Q: What does BEEF-vdW give for a (110)-oriented intermetallic Ta₃WMo surface [#12] (8.6 Å thick film) (remark: doubtful: it includes the strain energy of another functional's geometry)?
A: The surface formation energy is 3.15 J/m².

Task: estimate the r²SCAN result for a neutral H interstitial in ThIrSi₃ (thorium iridium silicide) [#107] ((001) biaxial strain ε = -2% (indexed on the ordered crystal's axes), 25 atoms per cell, elemental reference states) (remark: doubtful: it includes the strain energy of another functional's geometry).
Answer: energy of formation 1.12 eV

Task: estimate the PET-OMAD-S (machine-learned potential) result for a Pt-on-Au substitution in L10 AuCu [#123] (1/16 substitution).
Answer: ΔE_sub -0.27 eV

Q: What does HSE give for a neutral Y vacancy in MgY₂HfO₆ (magnesium yttrium hafnium oxide) [#14] (supercell size: 40 atoms, reference: pure elements) (remark: doubtful: it includes the strain energy of another functional's geometry)?
A: The energy of formation is 13.69 eV.

Task: estimate the GGA-PBEsol result for substitutional Au in hexagonal diamond Si (1/48 substitution) (remark: doubtful).
Answer: total spin moment m_s of the cell 0.206 Bohr magnetons and maximum spin magnetic moment on a single atom 0.016 Bohr magnetons

Task: estimate the SevenNet-l3i5 (machine-learned potential) result for a Se-on-Ge substitution in chalcopyrite MgGeAs₂ (1/8 substitution).
Answer: ΔE_sub 1.41 eV

Task: estimate the SOGGA result for a Ni-on-Rh substitution in intermetallic FeRhCo₂ [#119] (1/8 substitution).
Answer: electronic density of states near the Fermi level (within about 0.4 eV) 1.339 states/eV per atom, spin polarisation near the Fermi level -28.56 %, total spin moment m_s of the cell 53.25 Bohr magnetons and maximum spin magnetic moment on a single atom 2.698 Bohr magnetons

Q: What does r²SCAN give for a neutral W vacancy (site 2 of 3) in W₃MoSeTe₇ [#156] (supercell of 36 atoms) (remark: doubtful)?
A: The total spin moment m_s of the cell is 0.454 Bohr magnetons and the maximum spin magnetic moment on a single atom is 0.135 Bohr magnetons.

Task: estimate the r²SCAN result for TaMn₂S₆ (tantalum manganese sulfide) [#12].
Answer: electronic density of states near the Fermi level (within about 0.4 eV) 0.418 states/eV per atom, spin polarisation near the Fermi level -23.36 % and maximum spin magnetic moment on a single atom 2.841 Bohr magnetons

Q: What does vdW-DF-C09 give for a La-on-Sc substitution (8-fold site) in intermetallic Sc₄IrPt₂Zn [#166] (1/16 substitution)?
A: The electronic density of states near the Fermi level (within about 0.4 eV) is 0.623 states/eV per atom.

Q: What does GGA-PBEsol give for a Cu-on-Ag substitution (6-fold site) in Ag₅Se₄ (silver selenide) [#87] (1/15 substitution)?
A: The electronic density of states near the Fermi level (within about 0.4 eV) is 0.468 states/eV per atom.

Q: What does MS1 give for an Ir-on-Be substitution in wurtzite-derived BeSiN₂ (1/8 substitution)?
A: The total spin moment m_s of the cell is 3 Bohr magnetons and the maximum spin magnetic moment on a single atom is 1.712 Bohr magnetons.

Q: What does HSE give for a (10-10) film of GaF3 (about 7 Å thick, with Cl for the outermost F)?
A: The CBM depth below vacuum is 3.99 eV.

Q: What does GGA-PBEsol give for intermetallic MoPt₃ [#47]?
A: The electronic density of states near the Fermi level (within about 0.4 eV) is 0.776 states/eV per atom.

Task: estimate the DFT-LDA result for a neutral Sc vacancy in ScBi3O6 [P21/c] (40-atom cell).
Answer: total spin moment m_s of the cell 0.994 Bohr magnetons and maximum spin magnetic moment on a single atom 0.187 Bohr magnetons

Task: estimate the GGA-PBEsol result for a neutral Co antisite on the As site in CoBiAsO₅ [#2] (supercell size: 32 atoms, reference: pure elements).
Answer: energy of formation 1.85 eV